W Σ5(100) twist GB + N_i (site 2) by r2SCAN (on a learned potential's structure, coarse mesh) -> average segregation energy per defect -3.33 eV, grain boundary energy (GBE) 2.03 J/m2